DFT results

Compound	Space group	Theory	Calculated band gap with SOC [eV]
AuZn3Ga	P21	r2SCAN	0.00
CaAu4Sn	F-43m	r2SCAN	0.00
Y4Ru3Pt	P4/mmm	r2SCAN	0.00
YbRhB4	Pbam	r2SCAN	0.00
MnCoIrSn	F-43m	r2SCAN	0.00
Ca2Pd4ZnSn3	P-4m2	r2SCAN	0.00
Zr2TaB6	P6/mmm	r2SCAN	0.00
Ti2MoAu	P4/mmm	r2SCAN	0.00
LaSbO	C2/m	r2SCAN	0.00
La3Ta2P2N4	I4/mmm	r2SCAN	0.00
Pd2TeO6	P42/mnm	r2SCAN	0.00
La3Sb2Se	P-3m1	r²SCAN+rVV10	0.00
HfPtAu	I4mm	r2SCAN	0.00
Ba2PaZrO6	P4/mmm	r2SCAN	0.00
KIr2O6	P-31m	r2SCAN	0.00
Zr2S2IBr	Pmm2	HSE06	0.00